Calculated properties

r2SCAN meta-GGA predicts that Ca2AlTaO6 (Fm-3m) (on the lattice of Sr2AlTaO6) has a lowest optical phonon frequency at Γ (imaginary shown as negative) of -173.6 cm-1.
SG4 gives Sb2S2Se (R-3m) (remark: doubtful: it includes the strain energy of another functional's geometry) an enthalpy of formation of -0.21 eV/atom.
optPBE-vdW predicts that δ-Ni2Al3 has an atomic volume of 14.0 Å³ per atom.
PET-OMAD-S (machine-learned potential) predicts that K6Au2Se3S (R3) has an atomic volume of 33.2 Å³ per atom.
HSE06 hybrid DFT gives Ba3SrAsBiO (Imm2) an average nearest-neighbor distance for barium atoms of 2.828 Å.
SevenNet-l3i5 (machine-learned potential) predicts that ZrTiGe (I4/mmm) has an elastic constant C44 of 48.41 GPa and a Poisson's ratio (Voigt–Reuss–Hill average) of 0.332.
PET-OMAD-S (machine-learned potential) gives Ta4Cr (R-3m) (remark: without LO-TO splitting) a highest optical phonon frequency at Γ of 230 cm-1.
vdW-DF-C09 predicts that Ba2V2O7 (C2/m) has a CBM effective mass of 2.00 m0.
HSE06 hybrid DFT gives ZrHfNbN3 (P3m1) a lowest optical phonon frequency at Γ (imaginary shown as negative) of 125.9 cm-1.
DFT-LDA predicts that GaMoO4F (P4/nmm) (P = 12 GPa) has an atomic volume of 11.7 Å³ per atom.
r2SCAN+D3(BJ) predicts that AgGeSeS2 (C2/m) ((001) plane strained biaxially by +3%, remaining dimensions unchanged) has a lowest optical phonon frequency at Γ (imaginary shown as negative) of 31.13 cm-1.
r2SCAN meta-GGA predicts that Co2AlSi2 (P-3m1) (under biaxial strain of +3% in the (0001) plane) has an atomic volume of 12.6 Å³ per atom.
r2SCAN+rVV10 predicts that Ge3Se2S (P-1) has a theoretical density of 4.916 g/cm3, an avg. NN distance r_NN of 2.462 Å, a cell length a of 6.419 Å, a cell length b of 6.419 Å, a unit cell dimension c of 8.007 Å and a mean Se–neighbor distance (3 nearest neighbors) of 2.546 Å.
HSE06 hybrid DFT gives Mg2AgInSe4 (I-42m) (under biaxial strain of -0.75% in the (100) plane) an atomic volume of 27.2 Å³ per atom.
WC predicts that MgHgZn2Se4 (P3m1) (remark: doubtful: it includes the strain energy of another functional's geometry) has an enthalpy of formation of -0.68 eV/atom.
DFT (PBEsol) gives Be2Cd2HgSe5 (R3m) an atomic volume of 23.5 Å³ per atom.